LAK gives V2CP MAX phase [P63/mmc] a computed band gap of 0.00 eV.
r2SCAN+D4 gives rhombohedral Bi2Te3 (-3.6% uniaxial strain along [1-100], other dimensions held) a computed band gap of 0.65 eV. In experiments on unstrained Bi2Te3 (R-3m), the band gap is 0.15 eV (0 K).
HSE gives Y2Sc [Cmcm] a computed band gap of 0.00 eV.
OFR2 gives ordered Hf0.5Ti0.5Mo [P4/mmm] a computed band gap of 0.00 eV.
HISS predicts that In2PbRb2Sn [P4mm] has a computed band gap of 0.00 eV.
B3PW91 gives GeO4Ti [I41/a] a computed band gap of 4.56 eV.
r²SCAN gives CoCu2O2S2Sr2 [I4/mmm] a computed band gap of 0.00 eV.
HISS+SOC gives AlHO3Sr2 [I4mm] (+1.5% biaxial strain in the (110) plane) a computed band gap of 5.95 eV.
GGA-PBEsol predicts that ordered MgGa1.5Al0.5O4 [R3m] (-0.75% biaxial strain in the (0001) plane) has a computed band gap of 3.21 eV.
HSE12 gives CdHfTa [P4/nmm] a computed band gap of 0.00 eV.
HSE predicts that CaHfIr2Al [I-4m2] has a computed band gap of 0.00 eV.
HSE gives Rb2InLuS4 [P2/m] (on the lattice of Rb2InScS4) a computed band gap of 2.54 eV.